Crystal; Symmetry; Case; Functional; Remark; Result
CsUO₂(NO₃)₃; #167; -; r2SCAN; -; "largest phonon frequency in the Brillouin zone 1577 cm⁻¹; highest LO phonon frequency at Γ 1577 cm⁻¹; average phonon frequency 502 cm⁻¹; Debye temperature Θ_D based on the mean phonon frequency ⟨ω⟩ 963 K; widest phononic band gap 437 cm⁻¹; vibrational energy at 0 K 93.3 meV/atom"
CrB-type ZrSi; -; electrons as charge carriers; HSE06 with spin–orbit coupling; -; "Seebeck coefficient (1e+18 cm⁻³ doping, 300 K) -11 μV/K; Seebeck coefficient (1e+19 cm⁻³ doping, 300 K) -11 μV/K; Seebeck coefficient (1e+20 cm⁻³ doping, 300 K) -11 μV/K; Seebeck coefficient (1e+21 cm⁻³ doping, 300 K) -9 μV/K"
Tl₂HgGeTe₄; #121; -; r2SCAN+rVV10 and r2SCAN; -; "largest thickness-shear coupling k² 4.8 %; highest transverse thin-film piezoelectric coefficient e_31,f 0.48 C m⁻²; highest figure of merit for piezoelectric energy harvesting 0.89 GPa"
Na₆MnTe₄; #186; -; r2SCAN+rVV10 and HSE06; signs depend on the cell's orientation; "piezoelectric stress coefficient e15 0.08 C m⁻²; piezoelectric stress coefficient e31 0.13 C m⁻²; piezoelectric stress coefficient e33 -0.36 C m⁻²"
bismutocolumbite (BiNbO₄); -; -; r2SCAN; -; "phonon contribution to the Helmholtz free energy (T = 50 K) 61 meV/atom; phonon contribution to the Helmholtz free energy (T = 100 K) 59 meV/atom; phonon contribution to the Helmholtz free energy (T = 200 K) 47 meV/atom; phonon contribution to the Helmholtz free energy (T = 298 K) 27 meV/atom; phonon contribution to the Helmholtz free energy (T = 600 K) -70 meV/atom; phonon contribution to the Helmholtz free energy (T = 1000 K) -255 meV/atom"
Sr₂MgMoO₆; #87; electrons as charge carriers; r2SCAN with spin–orbit coupling; -; "Seebeck coefficient (1e+18 cm⁻³ doping, 900 K) -790 μV/K; Seebeck coefficient (1e+19 cm⁻³ doping, 900 K) -591 μV/K; Seebeck coefficient (1e+20 cm⁻³ doping, 900 K) -394 μV/K; Seebeck coefficient (1e+21 cm⁻³ doping, 900 K) -202 μV/K"
TlHoS₂; #166; hole transport; r2SCAN with spin–orbit coupling; -; "peak relaxation-time-normalized power factor at 300 K 2.9 ×10¹⁰ W/(m K² s); peak relaxation-time-normalized power factor at 600 K 8.0 ×10¹⁰ W/(m K² s); peak relaxation-time-normalized power factor at 900 K 15 ×10¹⁰ W/(m K² s)"
SrMg₂Al₂N₄; #8; at 300 kelvin; r2SCAN; -; "median mean free path of heat-carrying phonons 38 nm; median group velocity v_g of the heat carriers 3.9 km s⁻¹; median relaxation time τ of the heat carriers 11 ps"
CaMg₂Ga₂N₄; #8; hole transport; r2SCAN with spin–orbit coupling; -; "Seebeck coefficient (1e+18 cm⁻³ doping, 900 K) 847 μV/K; Seebeck coefficient (1e+19 cm⁻³ doping, 900 K) 649 μV/K; Seebeck coefficient (1e+20 cm⁻³ doping, 900 K) 451 μV/K; Seebeck coefficient (1e+21 cm⁻³ doping, 900 K) 254 μV/K"
Ba₂Ca₂Cu₃HgO₈; #123; -; r2SCAN; -; heat of formation -1.92 eV atom⁻¹
Y2GeWO8; I-4; -; r2SCAN; without LO-TO splitting; highest-frequency Γ mode without LO–TO splitting 911 cm⁻¹
La6UO12; R-3; electrons; HSE06 with spin–orbit coupling; The electrons are so heavy that they may hop rather than move in bands, which the calculation assumes; "peak relaxation-time-normalized power factor at 300 K 0.37 ×10¹⁰ W/(m K² s); peak relaxation-time-normalized power factor at 600 K 0.19 ×10¹⁰ W/(m K² s); peak relaxation-time-normalized power factor at 900 K 0.13 ×10¹⁰ W/(m K² s)"
Ti₃TaC₄; #65; -; r2SCAN; -; "pressure derivative of the highest mode frequency 3.2 cm-1/GPa; γ_i of the highest-frequency mode 1.16; lowest Grüneisen parameter among modes from 50 cm-1 upward 1.09; bulk modulus of elasticity 281 GPa"
Sr₂TaN₃; #36; hole transport; HSE06 with spin–orbit coupling; -; "Seebeck coefficient (1e+18 cm⁻³ doping, 900 K) 825 μV/K; Seebeck coefficient (1e+19 cm⁻³ doping, 900 K) 626 μV/K; Seebeck coefficient (1e+20 cm⁻³ doping, 900 K) 428 μV/K; Seebeck coefficient (1e+21 cm⁻³ doping, 900 K) 232 μV/K"
BiSc(BO3)2; R-3; -; r2SCAN; -; "electron polaron coupling constant α 3.22; polaron binding energy E_pol (electron) 213 meV; polaron effective mass m*_p (electron) 2.4 mₑ; dimensionless Fröhlich hole–phonon coupling constant 4.18; hole polaron binding energy 279 meV; m* (hole polaron) 5.6 mₑ"
Mg₄Se₃S; #160; at 300 kelvin; r2SCAN+rVV10; -; "frequency ω at which the normalized cumulative κ_L reaches 50% 57 cm⁻¹; frequency ω at which the normalized cumulative κ_L reaches 90% 113 cm⁻¹"
ZnPd₂PtO₆; #65; -; r2SCAN; -; "square root of the per-axis mean-square displacement (MSD) of Zn at 298 K 0.096 Å; square root of the per-axis mean-square displacement (MSD) of Pd at 298 K 0.054 Å; square root of the per-axis mean-square displacement (MSD) of Pt at 298 K 0.055 Å; square root of the per-axis mean-square displacement (MSD) of O at 298 K 0.071 Å"
RhSbS₄; #12; -; r2SCAN+rVV10; -; "rms displacement of S along the a axis at 298 K 0.089 Å; rms displacement of S along the b axis at 298 K 0.079 Å; 298 K rms displacement ⟨u_c²⟩^(1/2) of sulfur atoms 0.081 Å"
RhSb; Pnma; -; r2SCAN; -; "pressure derivative of the highest mode frequency 2.5 cm-1/GPa; γ_i of the highest-frequency mode 1.70; lowest Grüneisen parameter among modes from 50 cm-1 upward 0.9; bulk modulus of elasticity 145 GPa"
MgB2O4; C2/c; electrons; HSE06 with spin–orbit coupling; -; "Seebeck coefficient (1e+18 cm⁻³ doping, 300 K) -425 μV/K; Seebeck coefficient (1e+19 cm⁻³ doping, 300 K) -233 μV/K; Seebeck coefficient (1e+20 cm⁻³ doping, 300 K) -80 μV/K"
TiSn3O8; Immm; holes; r2SCAN with spin–orbit coupling; -; "Seebeck coefficient (1e+18 cm⁻³ doping, 600 K) 649 μV/K; Seebeck coefficient (1e+19 cm⁻³ doping, 600 K) 451 μV/K; Seebeck coefficient (1e+20 cm⁻³ doping, 600 K) 258 μV/K; Seebeck coefficient (1e+21 cm⁻³ doping, 600 K) 100 μV/K"
sulvanite Cu₃NbTe₄; #215; at 600 kelvin; r2SCAN+rVV10; -; "frequency ω at which the normalized cumulative κ_L reaches 50% 34 cm⁻¹; frequency ω at which the normalized cumulative κ_L reaches 90% 62 cm⁻¹"
Ba₇Ti(BO₃)₆; #148; at 300 kelvin; r2SCAN; -; "lattice thermal conductivity 1.1 W/mK; κ_L (isotopically pure) 1.1 W/mK; lattice thermal conductivity including grain-boundary scattering (100 nm grains) 0.97 W/mK; lattice heat diffusivity 0.57 mm²/s; volumetric heat capacity at constant volume 1.96 MJ/(m³ K); heat-capacity-weighted anharmonic phonon linewidth as a percentage of frequency 3.5"
Rb2TiTeO6; R3; at 600 K; r2SCAN; -; "lattice thermal conductivity along the a axis within a single 100 nm grain 1.8 W/mK; intragranular κ_lat along the b axis (grain size 100 nm) 1.8 W/mK; lattice thermal conductivity κ_L of an individual 100 nm crystallite along the c axis 0.85 W/mK"
alpha-Sr₂Cu(BO₃)₂; -; -; r2SCAN; -; "average second-order on-site IFC of Sr atoms 118 N/m; average second-order on-site IFC of Cu atoms 249 N/m; average second-order on-site IFC of B atoms 608 N/m; average second-order on-site IFC of O atoms 305 N/m"
ScAuGe; #216; -; r2SCAN; signs depend on the cell's orientation; piezoelectric stress coefficient e14 0.52 C m⁻²
BaSb₂S₄; #14; at 300 kelvin; r2SCAN+rVV10; -; "frequency ω at which the normalized cumulative κ_L reaches 50% 25 cm⁻¹; frequency ω at which the normalized cumulative κ_L reaches 90% 72 cm⁻¹"
double perovskite Ba₂YNbO₆; -; -; r2SCAN; -; orientationally averaged clamped-ion permittivity 4.43
triclinic CaSi₂O₅; -; at 300 kelvin; r2SCAN; -; "frequency ω at which the normalized cumulative κ_L reaches 50% 92 cm⁻¹; frequency ω at which the normalized cumulative κ_L reaches 90% 290 cm⁻¹"
CaTi4(AsO4)6; R-3; -; r2SCAN; -; "largest phonon frequency in the Brillouin zone 1028 cm⁻¹; highest LO phonon frequency at Γ 1028 cm⁻¹; average phonon frequency 414 cm⁻¹; Debye temperature Θ_D based on the mean phonon frequency ⟨ω⟩ 795 K; widest phononic band gap 228 cm⁻¹; vibrational energy at 0 K 77.0 meV/atom"
ZrNb3O6; R-3; at 300 K; r2SCAN; -; "lattice thermal conductivity along the a axis within a single 100 nm grain 5.2 W/mK; intragranular κ_lat along the b axis (grain size 100 nm) 5.2 W/mK; lattice thermal conductivity κ_L of an individual 100 nm crystallite along the c axis 6.2 W/mK"
Sr4MgFe2O6S2; P-4m2; at 300 K; r2SCAN; -; "phononic part of the thermal conductivity for heat flow along the crystallographic a axis 5.7 W/mK; κ_lat (b axis) 5.7 W/mK; κ_lat (c axis) 2.3 W/mK"